Simulation summary

Compound; Symmetry; Case; Functional; Remark; Result
HgIn₄P₄S; R3m; free holes; r2SCAN+SOC; The undoped crystal's own electrons and holes change the coefficient by 10 μV/K or more up to 10¹⁸ per cm³ at 900 K, and the second set's often at heavier doping and lower temperature too. Those values hang on the gap, and on giving electrons and holes the same relaxation time. r2SCAN usually makes a gap too narrow. HSE06 gives these bands a gap of 1.16 eV; "peak thermoelectric power factor per relaxation time at 300 K 7.0 ×10¹⁰ W/(m K² s); peak thermoelectric power factor per relaxation time at 600 K 25 ×10¹⁰ W/(m K² s); peak thermoelectric power factor per relaxation time at 900 K 48 ×10¹⁰ W/(m K² s)"
Ca₂YAu₂; P4/mbm; -; DFT-r2SCAN; -; "Vzz at the Au nucleus -8.48 ×10²¹ V/m²; η of the EFG at Au 0.69; magnitude of CQ(Au) 112 MHz; highest nuclear quadrupole resonance frequency of gold 60.4 MHz"